| Compound | Symmetry | Case | Theory | Result |
|---|---|---|---|---|
| Ag2CdSnTe4 | I-4 | - | hybrid DFT (HSE06) | average volume per atom 34 A^3/atom |
| AgPtO2 | P2/m | - | DFT (r2SCAN) | net spin moment 0.0 μB per atom |
| InGe3C3N | Pm | - | DFT (r2SCAN) | average volume per atom 13 A^3/atom |
| DyNiIn | P-62m | element: Ni | r2SCAN, harmonic | r2SCAN rms vibrational amplitude of Ni per Cartesian direction at 298 K 0.098 Å |
| SrZrSi2O7(110) surface | P21/c | - | r2SCAN+rVV10 | surface formation energy 1.4 J m⁻² |
| AgGaSnS4(112) surface | I-4 | - | r2SCAN+rVV10 | surface formation energy 0.7 J m⁻² |
| AgBi3O6 | P2/m | (101) surface | DFT (r2SCAN) | surface formation energy 0.4 J m⁻² |
| Te2O3F2 | P-1 | - | r2SCAN+D4 | net spin moment 0.0 μB per atom |
| GaSiO3 | P-31m | - | DFT (r2SCAN) | E_f -2.3 eV atom⁻¹ |
| α-bismuth orthoarsenate | - | - | DFT (r2SCAN) | computed E_P at the smallest direct gap 0.59 eV |
| BaAgO2(102) surface | P4/mmm | - | DFT (r2SCAN) | work function 4.5 eV |
| Cu2ZnSiTe3S | P1 | - | hybrid DFT (HSE06) | computed lowest direct bandgap 1.67 eV |